## CuNbB in Cmcm
r²SCAN results
formation energy per atom: -0.43 eV per atom

## Al$_4$ThTb in P6/mmm
r²SCAN results
formation energy per atom: -0.51 eV per atom

## 2H-NbLiS$_2$
r2SCAN+rVV10 results
formation energy per atom: -1.49 eV per atom

## Al5CuNd3 in Pmma, #51
r²SCAN results
formation energy per atom: -0.48 eV per atom